Simulation summary

Q: What does DFT-r2SCAN give for AlAuCu4 in C2/m?
A: The average volume per atom is 13.0 Å3/atom.

Q: What does DFT-r2SCAN give for Ba6Ca8Sr in R-3?
A: The average volume per atom is 52.7 Å3/atom.

Task: estimate the DFT-r2SCAN result for BaF4Hg in C2/c.
Answer: average volume per atom 18.0 Å3/atom

Task: estimate the DFT-r2SCAN result for ordered Hf0.5Ti0.5O2 in I4_1/a.
Answer: average volume per atom 10.6 Å3/atom

Q: What does r2SCAN+U+rVV10 give for Br6MoRbTl in P-31c?
A: The average volume per atom is 36.3 Å3/atom.

Task: estimate the r2SCAN+rVV10 result for C20H32Cl2MnN4O12 in P-1.
Answer: average volume per atom 9.2 Å3/atom

Task: estimate the DFT-r2SCAN result for AgNZr3 in Pm-3m.
Answer: average volume per atom 17.8 Å3/atom

Q: What does r2SCAN+U give for F11PaPu2 in Ibam?
A: The average volume per atom is 18.1 Å3/atom.

Task: estimate the r2SCAN+U+rVV10 result for Cs2CuFeBr6 in I4/mmm.
Answer: average volume per atom 28.9 Å3/atom

Task: estimate the DFT-r2SCAN result for Al4Au6Ca in P-6m2.
Answer: average volume per atom 18.1 Å3/atom

Q: What does r2SCAN+U give for CrIrO6Sb in P4_2nm?
A: The average volume per atom is 10.8 Å3/atom.

Q: What does r2SCAN+rVV10 give for C10H18Cl4N4O2W in C2/c?
A: The average volume per atom is 11.1 Å3/atom.

Task: estimate the DFT-r2SCAN result for Fe2PdPt9 in P4/mmm.
Answer: average volume per atom 14.8 Å3/atom

Task: estimate the DFT-r2SCAN result for CaCu9Mg2 in P6_3/mmc.
Answer: average volume per atom 14.3 Å3/atom

Task: estimate the r2SCAN+rVV10 result for NaNp3Rb3S8 in R-3m.
Answer: average volume per atom 28.8 Å3/atom

Task: estimate the r2SCAN+rVV10 result for C2I7Y6 in C2/m.
Answer: average volume per atom 29.3 Å3/atom

Task: estimate the DFT-r2SCAN result for Pd4SiSn3Sr2 in P-4m2.
Answer: average volume per atom 22.2 Å3/atom

Task: estimate the DFT-r2SCAN result for AsCuFPu in P4/nmm.
Answer: average volume per atom 16.5 Å3/atom

Task: estimate the DFT-r2SCAN result for CuGa4Pd3Y2 in P-4m2.
Answer: average volume per atom 18.1 Å3/atom

Task: estimate the DFT-r2SCAN result for LaIr2Al3 in Cmcm.
Answer: average volume per atom 18.5 Å3/atom

Task: estimate the r2SCAN+rVV10 result for K3O in C2/m.
Answer: average volume per atom 39.8 Å3/atom

Q: What does DFT-r2SCAN give for InPdSn in Fmmm?
A: The average volume per atom is 20.6 Å3/atom.

Q: What does DFT-r2SCAN give for Bi2F11Hf in Ibam?
A: The average volume per atom is 15.6 Å3/atom.

Task: estimate the DFT-r2SCAN result for N2Ni3Sr2 in Cmce.
Answer: average volume per atom 17.3 Å3/atom